{"formula": "orthorhombic MnLi2Br4", "sg": "Cmmm, No. 65", "case": "Zn(Li) center, 1 in 8", "xc": "r2SCAN+rVV10", "net spin magnetic moment per cell [μ_B]": 19, "highest spin moment of any atom [μ_B]": 4.585}
{"formula": "HfPd4Al3", "sg": "R-3m", "case": "(11-20) surface, 8.8 Å film", "xc": "r2SCAN", "mean distance to the closest neighbouring atom [angstrom]": 2.619, "geometric slab thickness excluding atomic radii [angstrom]": 6.816, "minimum atomic pair distance r_min [angstrom]": 2.559}